Task: estimate the r²SCAN+U result for trigonal VAs2O6 [P-31m, no. 162].
Answer: formation enthalpy -1.66 eV per atom

Task: estimate the r²SCAN result for tetragonal CrGe2 [P4/mmm, no. 123].
Answer: formation enthalpy 0.10 eV per atom

Task: estimate the r²SCAN result for tetragonal CoPdZn2 [P4/mmm, no. 123].
Answer: formation enthalpy -0.26 eV per atom

Q: What does r²SCAN give for monoclinic Y3O4 [C2/m, no. 12]?
A: The formation enthalpy is -3.62 eV per atom.

Task: estimate the r²SCAN+rVV10 result for monoclinic WNi3P5 [Pm, no. 6].
Answer: formation enthalpy -0.46 eV per atom

Q: What does r²SCAN+rVV10 give for Ag4Se [Cmcm]?
A: The formation enthalpy is -0.01 eV per atom.

Task: estimate the r²SCAN+U result for LaCo2AlO5 [Cmcm].
Answer: formation enthalpy -2.45 eV per atom

Q: What does r²SCAN+rVV10 give for NiGa2Sb3 [P21]?
A: The formation enthalpy is -0.07 eV per atom.

Task: estimate the r²SCAN result for triclinic LiMnMoO4F [P-1, no. 2].
Answer: formation enthalpy -2.36 eV per atom

Task: estimate the r²SCAN result for cubic Ti2VGa [F-43m, no. 216].
Answer: formation enthalpy -0.22 eV per atom

Task: estimate the r²SCAN result for LiLaGe [P-62m] (no spin).
Answer: formation enthalpy -0.78 eV per atom

Q: What does HSE06 give for Li6ZnV3O3H6F23 [P3]?
A: The formation enthalpy is -2.50 eV per atom.

Q: What does r²SCAN+U give for monoclinic Mn2Au2O5 [C2/m, no. 12]?
A: The formation enthalpy is -1.19 eV per atom.

Q: What does r²SCAN+U give for triclinic Ca3Fe4V6O24 [P-1, no. 2]?
A: The formation enthalpy is -2.41 eV per atom.

Q: What does r²SCAN give for Mo5Si3C Nowotny phase?
A: The formation enthalpy is -0.32 eV per atom.

Task: estimate the r²SCAN+rVV10 result for triclinic YInHfTe5 [P-1, no. 2].
Answer: formation enthalpy -0.93 eV per atom

Q: What does r²SCAN give for tetragonal CrTiO4 [I41md, no. 109]?
A: The formation enthalpy is -2.70 eV per atom.

Task: estimate the r²SCAN result for monoclinic CaPtGa2O5 [P2/m, no. 10].
Answer: formation enthalpy -1.92 eV per atom

Q: What does r²SCAN give for monoclinic GdInO2 [C2/m, no. 12]?
A: The formation enthalpy is -2.65 eV per atom.

Task: estimate the r²SCAN+U result for rhombohedral V10Si3O16 [R-3m, no. 166].
Answer: formation enthalpy -2.46 eV per atom

Task: estimate the r²SCAN result for tetragonal MoMn3C [P4/mmm, no. 123].
Answer: formation enthalpy -0.05 eV per atom

Task: estimate the r²SCAN result for rhombohedral CaAg4O3 [R-3m, no. 166].
Answer: formation enthalpy -0.84 eV per atom

Task: estimate the r²SCAN+U result for tetragonal TiRu2O6 [P42/mnm, no. 136].
Answer: formation enthalpy -1.79 eV per atom

Task: estimate the r²SCAN result for tetragonal TiIrO4 [I-4m2, no. 119].
Answer: formation enthalpy -1.91 eV per atom